Calculated properties

- NaSbO2 [C2/c]: MACE-MPA-0 (machine-learned potential) formation energy -1.65 eV per atom
- YLuZrP3 [Cmcm]: HSE06 hybrid DFT formation energy -1.70 eV per atom
- Pt6AuBi [Fm-3m]: WC (remark: doubtful: it includes the strain energy of another functional's geometry) formation energy 0.00 eV per atom
- orthorhombic Sr₂TaNO₃ [Cmcm, #63]: DFT-LDA (remark: doubtful: it includes the strain energy of another functional's geometry) formation energy -2.91 eV per atom
- tetragonal ZnCo₂In [P4/mmm, #123]: DFT-LDA formation energy 0.02 eV per atom
- tetragonal KHg₂GaSe₄ [I4̄, #82]: HSE06 hybrid DFT formation energy -0.58 eV per atom
- Sc2GaN3 [C2/m]: GGA-PBEsol formation energy -1.39 eV per atom
- tetragonal BeAg₂SnTe₄ [I4̄, #82]: GGA-PBEsol formation energy -0.15 eV per atom
- tetragonal TaAl₂ [P4/nmm, #129]: WC formation energy 0.29 eV per atom
- monoclinic AlGa₅Te₆ [Cm, #8]: DFT-LDA formation energy -0.35 eV per atom
- cubic HfCu₄Zn [F4̄3m, #216]: HSE06 hybrid DFT formation energy -0.13 eV per atom
- monoclinic Na₂HgTe₂ [P2₁/m, #11]: AM05 (remark: doubtful: it includes the strain energy of another functional's geometry) formation energy -0.45 eV per atom
- tetragonal Sc₂ZrGaO [P4/mmm, #123]: GGA-PBEsol formation energy -1.51 eV per atom
- La2NiGa [R3m]: GGA-PBEsol formation energy -0.41 eV per atom
- trigonal Zn₂Si [P3̄m1, #164]: DFT-LDA formation energy 0.20 eV per atom
- tetragonal MoRe₈ [I4/mmm, #139]: GGA-PBEsol formation energy 0.27 eV per atom
- Nb2TiAlC2 [P63mc]: N12 formation energy -0.72 eV per atom
- tetragonal K₃AuI₂ [I4/mmm, #139]: GGA-PBEsol formation energy -1.08 eV per atom
- trigonal WSn₃S₆Te₂ [P3m1, #156]: GGA-PBEsol (remark: doubtful: it includes the strain energy of another functional's geometry) formation energy -0.13 eV per atom
- monoclinic SrAlSiP₃ [P2₁, #4]: PET-OMAD-S (machine-learned potential) formation energy -0.59 eV per atom
- monoclinic TiB₃N₄ [Pm, #6]: r2SCAN meta-GGA formation energy -1.07 eV per atom
- MgCd3SeS3 [R3m]: GGA-PBEsol formation energy -0.79 eV per atom
- trigonal SrPtSeO₆ [P312, #149]: BEEF-vdW formation energy -1.24 eV per atom
- monoclinic MgAu₂SiSSe₃ [Cm, #8]: GGA-PBEsol formation energy -0.39 eV per atom